First-principles data

- amorphous InGaZnO4 quenched at 3 K/ps, Zn atom (bonded to 5 O at 1.89 to 2.33 Å), defect-free, melt-quenched sample 1: r²SCAN with semicore states (remark: such values missed their lab check; a learned potential made the glass; the sign means little, as η is near 1) quadrupole coupling C_Q of ⁶⁷Zn -27.3 MHz
- densified a-SiO2, one H2O molecule, lowest-energy site in one cell, centered 2.06 Å from the nearest atom of the pristine glass, shortest contact H–O 1.47 Å: r²SCAN+rVV10 (remark: not checked against measurements; the glass is a bond-switching model) solution energy (from the free gas, negative if bound) -0.46 eV, zero-point correction to the solution energy 0.15 eV
- substrate-free HfO2 film 5 cation layers thick, cut parallel to the (101) plane of the tetragonal P42/nmc crystal, indices w.r.t. 3.6×3.6×5.2 Å cell, O swapped for 2 Cl on both sides, 1× per side per 45 Å²: r²SCAN+rVV10 (remark: not checked against measurements; the k-mesh can miss a band edge) electron affinity (from the bulk band edge, mean of both faces) 3.51 eV
- H-covered Si(001)-2×1, strained by −1.5% in its plane, reaction Ge2H6(g) + H* → GeH3* + GeH4(g) (exchange with a surface group; the molecule's Ge atom gives one of its own H atoms to the leaving group, and takes the surface's) at a surface Si atom, 2.29 nm² cell: r²SCAN+rVV10 length of the new Ge-Si bond in the product 2.38 Å, length of the new Ge-H bond in the product 1.53 Å
- surface reaction CH2CC_ads → CHCC_ads + H_ads on single-crystal Ru(0001): RPBE//rev-vdW-DF2 activation barrier from the adsorbed reactant 0.80 eV